Calculated properties

When F on O's site in amorphous InGaZnO4 of low density (5.53 g/cm³) (at an O site originally bonded to Ga at 1.81 Å, Zn at 1.92 Å, In at 2.13 Å) is calculated with DD-PBE0 (remark: a learned potential made the glass; not checked against measurements; one site in one model), the Fermi level, counted upwards from the conduction band minimum, at which the ion takes two electrons and parts into a neutral O vacancy and a distant ion (charge +1) is -0.30 eV.